{"compound": "otherwise clean Si(001)-(2×1) with a Ge top layer", "system": "reaction SiH2* → SiH* + H* (decomposition of an adsorbed fragment; the group's H moves to a surface Ge atom that is bonded to its site) bridging neighbouring atoms of two dimers in one row (Ge and Ge), slab model with a 2.36 nm² lateral cell", "method": "r2SCAN+rVV10", "remark": "the reference surface relaxed to a lower form", "TS distance between the H and Ge atoms that become bonded [Å]": 1.69, "R(Si-H) in the transition-state geometry, bond broken [Å]": 2.02, "lower bound on the magnitude of the imaginary frequency at the transition state [cm^-1]": 571}
{"compound": "otherwise clean Ge(001)-2×1 with in-plane strain ε∥ = +1.5%", "system": "reaction SiH2* → SiH* + H* (decomposition of an adsorbed fragment; the group's H moves to a surface Ge atom that is bonded to its site) bridging neighbouring atoms of two dimers in one row (Ge and Ge), slab model with a 2.64 nm² lateral cell", "method": "r2SCAN+rVV10", "TS distance between the H and Ge atoms that become bonded [Å]": 1.65, "R(Si-H) in the transition-state geometry, bond broken [Å]": 2.13, "lower bound on the magnitude of the imaginary frequency at the transition state [cm^-1]": 530}
{"compound": "otherwise adsorbate-free Ge(001)-(2×1)", "system": "reaction SiH2* → SiH* + H* (decomposition of an adsorbed fragment; the group's H moves to a surface Ge atom that is two bonds from its site) bridging the two atoms of one dimer (Ge and Sn), slab model with a 2.56 nm² lateral cell", "method": "r2SCAN+rVV10", "remark": "the surface rearranged as it relaxed", "TS distance between the H and Ge atoms that become bonded [Å]": 1.88, "R(Si-H) in the transition-state geometry, bond broken [Å]": 1.72, "lower bound on the magnitude of the imaginary frequency at the transition state [cm^-1]": 125}